Simulation summary

## Na₂LiCdF₆ [P2₁/c, No. 14]
r2SCAN meta-GGA results
avg. Bader vol. (Na): 8.2 Å³
avg. Bader vol. (Li): 3.0 Å³
avg. Bader vol. (Cd): 12.7 Å³
avg. Bader vol. (F): 14.9 Å³

## Rb₂CuHgCl₆ [I4/mmm, No. 139]
r2SCAN+rVV10 results
unsigned on-site spin magnetic moment (Cu, w/ SOC): 0.52 μB

## VB₃ [C2/m, No. 12]
r2SCAN meta-GGA results
V 3d PDOS per atom integrated over occupied states: 3.9
band center ε_3d − E_F of occupied V states: -3.10 eV
B 2p PDOS per atom integrated over occupied states: 2.4
band center ε_2p − E_F of occupied B states: -5.46 eV

## In₂PoS₂ [I4₁md, No. 109]
r2SCAN+rVV10 results
effective hole mass parallel to the ab plane: 4.1 mₑ
hole effective mass along c: 2.3 mₑ

## YScPdPt [Amm2, No. 38]
r2SCAN meta-GGA results
Bader partial charge averaged over Y sites: 1.70 e
Bader partial charge averaged over Sc sites: 1.62 e
Bader partial charge averaged over Pd sites: -1.44 e
Bader partial charge averaged over Pt sites: -1.88 e

## LiBa4Tl3 [R-3m]
r2SCAN meta-GGA results
net magnetization: 0.00 μ_B/atom

## ZrPt₈Al₂ [Immm, No. 71]
r2SCAN meta-GGA results
Bader partial charge averaged over Zr sites: 1.94 e
Bader partial charge averaged over Pt sites: -0.79 e
Bader partial charge averaged over Al sites: 2.20 e

## LaBi₂O₄Br [P4/mmm, No. 123]
r2SCAN meta-GGA results
electric field gradient V_zz at Br: 0.57 ×10²¹ V/m²
(V_xx − V_yy)/V_zz at the Br site: 0.00
absolute value of eQV_zz/h at the bromine nucleus: 4.26 MHz
position of the highest-frequency peak in the bromine NQR spectrum: 2.13 MHz

## CsUV3O11 [P21/c]
r2SCAN+rVV10 shifted to the HSE06 gap results
principal refractive index at 589 nm (axis close to the bc-plane normal): 2.23
refractive index at 589 nm at 3° to the c axis: 2.30
refractive index along the b axis at 589 nm: 2.30

## TaICl₃ [Immm, No. 71]
r2SCAN+rVV10 results
electron band mass: 3.00 mₑ

## CuZn2GaS4 [I-42m]
r2SCAN shifted to the HSE06 gap results
long-wavelength index of refraction: 2.41
clamped-ion dielectric permittivity ε(∞): 5.78
refractive index at 589 nm: 2.54
static electronic birefringence: 0.023
double refraction for 589 nm light: 0.030
direct absorption onset at α = 1 μm⁻¹: 2.72 eV

## SrNi₁₂Si₆ [R-3m, No. 166]
r2SCAN meta-GGA results
CIELAB lightness: 76
a* value: -1
yellowness (b*): 11
CIELAB chroma C*: 11

## Cr₅S₄ [I4/m, No. 87]
r2SCAN meta-GGA results
net magnetization: 0.00 μ_B/atom

## silicon ditelluride [I-42d, No. 122]
r2SCAN+rVV10 results
electron band mass: 0.50 mₑ

## TmAu3 [Pmmn]
r2SCAN meta-GGA results
single-crystal elastic constant C11: 184 GPa
single-crystal elastic constant C12: 92.7 GPa
single-crystal elastic constant C13: 92.8 GPa
single-crystal elastic constant C22: 141 GPa
single-crystal elastic constant C23: 110 GPa
single-crystal elastic constant C33: 203 GPa

## LaYMg₄ [F-43m, No. 216]
r2SCAN meta-GGA results
V/N: 27.1 Å³ per atom

## RbCuCl₄ [C2/c, No. 15]
r2SCAN+rVV10 results
electric field gradient V_zz at Rb: 1.67 ×10²¹ V/m²
(V_xx − V_yy)/V_zz at the Rb site: 0.61
absolute value of eQV_zz/h at the rubidium nucleus: 5.39 MHz
position of the highest-frequency peak in the rubidium NQR spectrum: 2.86 MHz
electric field gradient V_zz at Cu: -13.8 ×10²¹ V/m²
(V_xx − V_yy)/V_zz at the Cu site: 0.03

## CuNi3O6 [Cmmm]
r2SCAN+U results
net magnetization: 0.10 μ_B/atom

## C₁₅H₁₇N₃O₄ [P-1, No. 2]
r2SCAN+rVV10 results
V/N: 9.0 Å³ per atom

## Ca₃Zn₃Al₈ [Immm, No. 71]
r2SCAN meta-GGA results
Zn 3d PDOS per atom integrated over occupied states: 9.9
band center ε_3d − E_F of occupied Zn states: -7.81 eV
Al 3p PDOS per atom integrated over occupied states: 2.6
band center ε_3p − E_F of occupied Al states: -3.09 eV

## Li3Sc3SnGe2 [P-62m]
r2SCAN meta-GGA results
N(E_F): 0.12 per eV per atom

## LaTaSn [P4/nmm, No. 129]
r2SCAN meta-GGA results
N(E_F): 0.39 per eV per atom

## Ba₃Nb₂S₉ [P2₁/c, No. 14]
r2SCAN+rVV10 results
E(VB) − E(VB−1): 0.00 eV

## Au₂ZrGa [Fm-3m, No. 225]
r2SCAN meta-GGA results
reflection dip wavelength λ_dip: 410 nm
reflectance at the dip: 43 %